formula, symmetry, case, theory, result, expt.
Zr7RhPd16Ga8, Fm-3m, no spin, DFT-r2SCAN, density ρ 9.60 g/cm^3; energy of cohesion 4.85 eV/atom; DOS(EF) 0.694 per eV per atom, -
Zr3AsTe3, P63/m, -, DFT-PBEsol, density ρ 6.23 g/cm^3; energy above the convex hull of competing phases 11 meV per atom; DOS(EF) 0.55 per eV per atom, -
MnIr2, C2/m, -, DFT-r2SCAN, density ρ 17.37 g/cm^3; energy above the convex hull of competing phases 45 meV per atom; energy of cohesion 6.11 eV/atom; DOS(EF) 0.74 per eV per atom, -
LaCu4Zn2, I4/mmm, -, r²SCAN+rVV10, density ρ 8.24 g/cm^3; energy above the convex hull of competing phases 21 meV per atom; energy of cohesion 3.64 eV/atom; DOS(EF) 0.39 per eV per atom, -
stannite-type Cu2CdSiTe4, -, -, DFT-r2SCAN, density ρ 5.77 g/cm^3; energy above the convex hull of competing phases 10 meV per atom; energy of cohesion 3.06 eV/atom, "density = 5.86 g/cm³ (stannite, 300 K, X-ray)"
AuBe8Ge7As16, I-4, -, DFT-r2SCAN, density ρ 5.17 g/cm^3; energy above the convex hull of competing phases 45 meV per atom; energy of cohesion 3.52 eV/atom; DOS(EF) 0.18 per eV per atom, -
CuNbO3, C2/m, -, DFT-r2SCAN, density ρ 4.93 g/cm^3; energy above the convex hull of competing phases 32 meV per atom; energy of cohesion 5.90 eV/atom, -
ordered BeSe0.5S0.5, P-4m2, -, r²SCAN+rVV10, density ρ 3.42 g/cm^3; energy above the convex hull of competing phases 15 meV per atom; energy of cohesion 4.46 eV/atom, -